DFT results

Within r2SCAN meta-GGA, Ag₂AlBS₄ in I4̄, No. 82 is found to have a number of 4d electrons per silver atom in filled states of 9.8, a band center ε_4d − E_VBM of occupied Ag states of -3.04 eV, a number of 3p electrons per aluminum atom in filled states of 1.6, a number of 2p electrons per boron atom in filled states of 2.3, a number of 3p electrons per sulfur atom in filled states of 4.7 and a band center ε_3p − E_VBM of occupied S states of -3.39 eV.
In₃Ga₂ in P4/mbm, No. 127 was studied in r2SCAN meta-GGA, where its number of 4p electrons per gallium atom in filled states equals 2.0 and its occupied Ga 4p band center relative to the Fermi level equals -3.70 eV.
Ti8V2Co in C2/m was studied in r2SCAN meta-GGA, where its number of 3d electrons per titanium atom in filled states equals 3.0, its occupied Ti 3d band center relative to the Fermi level equals -1.40 eV, its number of 3d electrons per vanadium atom in filled states equals 3.9, its occupied V 3d band center relative to the Fermi level equals -1.38 eV, its number of 3d electrons per cobalt atom in filled states equals 7.8 and its occupied Co 3d band center relative to the Fermi level equals -2.34 eV.
NbPd₆Cu₅ in Cmmm, No. 65 was studied in r2SCAN meta-GGA, where its number of 4d electrons per niobium atom in filled states equals 4.0, its occupied Nb 4d band center relative to the Fermi level equals -3.58 eV, its number of 4d electrons per palladium atom in filled states equals 9.3, its occupied Pd 4d band center relative to the Fermi level equals -3.28 eV, its number of 3d electrons per copper atom in filled states equals 9.8 and its occupied Cu 3d band center relative to the Fermi level equals -2.47 eV.